{"compound": "NiAl", "space_group": "Pm-3m", "system": "cadmium impurity atoms dissolved, chemical potentials bounded by the elemental phases or spontaneous vacancy formation, competing compounds not considered", "method": "RPBE on r2SCAN geometries", "remark": "the same calculation in r2SCAN missed its lab check; this route is in doubt", "activation energy for Ni-vacancy-mediated diffusion at equilibrium under Ni-rich conditions, referenced to the most stable site [eV]": 5.48, "equilibrium Ea for Al-vacancy-assisted diffusion from the ground-state site, Ni-rich [eV]": 2.43, "equilibrium Ea for Ni-vacancy-assisted diffusion from the ground-state site, Al-rich [eV]": 2.35, "activation energy for Al-vacancy-mediated diffusion at equilibrium under Al-rich conditions, referenced to the most stable site [eV]": 3.47}
{"compound": "NiSi", "space_group": "Pnma", "system": "iridium impurity atoms dissolved, chemical potentials bounded by the elemental phases or spontaneous vacancy formation, competing compounds not considered", "method": "PBEsol on r2SCAN geometries", "remark": "the same calculation in r2SCAN missed its lab check", "activation energy for Ni-vacancy-mediated diffusion at equilibrium under Ni-rich conditions, referenced to the most stable site [eV]": 4.80, "equilibrium Ea for Ni-vacancy-assisted diffusion from the ground-state site, Si-rich [eV]": 3.62}